Computed values

PBEsol run on tetragonal TaTl2CsSe4 (I-42m) finished: computed lowest direct band-gap energy E_dir = 2.259 eV
HSE06 run on orthorhombic B4BiAsSb2 (Amm2), +1.6% biaxial strain parallel to (001) finished: computed lowest direct band-gap energy E_dir = 0.882 eV, median of the optical transition energies = 5.433 eV, strain-induced change in total energy = 6.213 meV/atom, average in-plane stress (tensile positive) = 3.523 GPa
HSE06 run on trigonal SnO2 (P-3m1) finished: computed lowest direct band-gap energy E_dir = 3.591 eV [experiment: SnO2 (rutile, P42/mnm): band gap 3.5 eV]
HSE06+D3 run on monoclinic Au2CaGeS2Se2 (C2), +2.4% biaxial strain parallel to (100) finished: computed lowest direct band-gap energy E_dir = 2.017 eV, harmonic mean of the directional hole effective masses = 0.579 mₑ, strain-induced change in total energy = 4.354 meV/atom, average in-plane stress (tensile positive) = 1.197 GPa
N12-SX run on tetragonal PbTlBr3 (I4/mcm) finished: computed lowest direct band-gap energy E_dir = 2.704 eV
evGW0@r²SCAN run on orthorhombic K2S3 (Cmc21), +0.8% uniaxial strain parallel to [100] finished: computed lowest direct band-gap energy E_dir = 3.505 eV
HSE03 run on monoclinic TaNa3F8 (C2/c), at a pressure of 2 GPa finished: computed lowest direct band-gap energy E_dir = 6.880 eV
GLLB-SC run on monoclinic ordered Mg0.25Cd0.75Se0.25S0.25Te0.5 (Cm) finished: computed lowest direct band-gap energy E_dir = 1.778 eV